With r2SCAN+rVV10, we obtain for Sn3PtS3Se5 (space group P3m1) a lattice constant a of 3.733 Å, a lattice constant c of 23.68 Å, a density of 6.055 g/cm³ and a mean distance to the nearest neighbour of 2.601 Å.
Calculations on Ba4Zr3PbO12 (space group Im-3m) (+0.8% [111] uniaxial strain) with SevenNet-l3i5 (machine-learned potential) yield an energy relative to the unstrained cell of 0.584 meV/atom and a uniaxial stress, positive in tension of 1.500 GPa.
With PBEsol, we obtain for Na4GaI2Cl3 (space group Cm) a static dielectric constant of 13.2.
With HSE06, we obtain for NiZnAl (space group P4_2/mmc) (lattice parameters set to NiZnGa values) a net magnetic moment of 0.01 μB per atom.
Calculations on InSb3P2As2 (space group Cm) with PET-OMAD-S (machine-learned potential) (remark: without LO-TO splitting) yield a highest zone-center phonon frequency of 315 cm⁻¹.
Calculations on CsRbCaBrI3 (space group Imm2) (lattice parameters set to CsRbCaClI3 values) with PBEsol yield a mean electronic relative permittivity of 3.263 and a long-wavelength refractive index (mean over directions) of 1.806.
Calculations on MgAs2 (space group I4_122) with SCAN yield a volume of 23.9 Å³ per atom.
With HSE06+BSE, we obtain for HfSn3O8 (space group P-4m2) a refractive index at 589 nm with excitons of 1.972.